Ba₃GeO₅ [P-43m, no. 215] by HSE → calculated minimum direct band gap 3.882 eV, G_VRH 25.50 GPa, polycrystalline Young's modulus (Hill) 68.82 GPa, C11 100.5 GPa, C12 64.19 GPa, C44 32.03 GPa